First-principles data

With PBEsol+DMFT, we obtain for Al7 Ti1 (Fm$\bar{3}$m, No. 225) a largest lasting moment of a d shell in the paramagnet of 0.264 μB and a largest instantaneous moment of a d shell of 1.704 μB. Calculations on the Co1 Fe3 Pt4 (110) surface (P4/mmm, No. 123) (3.8 Å thick layer) with HSE06 hybrid DFT (remark: doubtful: it includes the strain energy of another functional's geometry) yield a surface energy of 1.97 J/m². Calculations on the Cl1 Er1 O3 Se1 (010) surface (Pnma, No. 62) (3.5 Å thick layer) with DFT (PBEsol) yield a largest spin moment on one atom of 2.790 μB. With DFT (PBEsol), we obtain for the aluminum diboride (10$\bar{1}$1) surface (P6/mmm, No. 191) (18.3 Å thick layer) a density of states within about 0.2 eV of the Fermi level of 0.100 states/eV per atom.